Simulation summary

We ran r²SCAN on a two-dimensional structure of tin disulfide (strained +3% along both in-plane axes) and found that its calculated band gap is 2.01 eV.
When Ba₃CdF₈ (Pm, no. 6) (+1.2% [100] uniaxial strain) is calculated with HSE06@PBE, the calculated band gap is 6.92 eV.
When AlB₃As₄ (Pmm2, no. 25) is calculated with rev-vdW-DF2, the calculated band gap is 0.69 eV.
When TlGaAlP3 (Imm2) (on the lattice of InGaAlP3) is calculated with PBEsol, the calculated band gap is 0.94 eV.